First-principles data

1. SrHgSe2 (Pnma): r2SCAN+rVV10 formation energy -1.3 eV/atom